{"compound": "individual Ir adatom at the Rh(111) B-step with triangular microfacets", "method": "transition-state theory on r²SCAN+rVV10 with PBEsol's prefactor", "remark": "this method missed its lab check on barriers; the adatom is metastable, as it's lower once it enters or rearranges the surface; the slab's magnetism may be an artefact; the prefactor is assumed, and may be tenfold off; only a scale, as the barrier is under 3 kT", "rate per path of descending the step by exchange (25 °C) [s⁻¹]": 1.1e+11, "rate per path of descending the step by exchange (100 °C) [s⁻¹]": 2e+11, "rate per path of descending the step by exchange (250 °C) [s⁻¹]": 3.9e+11, "rate per path of descending the step by exchange (400 °C) [s⁻¹]": 5.7e+11}